Simulation summary

We ran PET-OMat-S (machine-learned potential) on Mn2Ba3S6 (space group I4/mmm) and found that its C44 is 17.77 GPa, its Hill-averaged Poisson ratio is 0.314, its polycrystalline longitudinal sound velocity is 4.236 km s⁻¹, its transverse sound velocity vt of the polycrystalline aggregate is 2.208 km s⁻¹ and its elastic-constant Debye temperature TD is 249.1 K. We ran GGA-PBEsol on Ta2WTi (space group F-43m) and found that its C44 is 68.04 GPa, its Hill-averaged Poisson ratio is 0.363, its polycrystalline longitudinal sound velocity is 4.428 km s⁻¹, its transverse sound velocity vt of the polycrystalline aggregate is 2.052 km s⁻¹ and its elastic-constant Debye temperature TD is 269.5 K. We ran PET-MAD-S 1.6 (machine-learned potential) on BiKFr2H2F4 (space group I4/mmm) and found that its C44 is 7.32 GPa, its Hill-averaged Poisson ratio is 0.275, its polycrystalline longitudinal sound velocity is 2.799 km s⁻¹, its transverse sound velocity vt of the polycrystalline aggregate is 1.559 km s⁻¹ and its elastic-constant Debye temperature TD is 182.3 K. When K2NaBi (space group P63/mmc) is calculated with GGA-PBEsol, the C44 is 7.28 GPa, the Hill-averaged Poisson ratio is 0.233, the polycrystalline longitudinal sound velocity is 2.767 km s⁻¹, the transverse sound velocity vt of the polycrystalline aggregate is 1.633 km s⁻¹ and the elastic-constant Debye temperature TD is 159.1 K.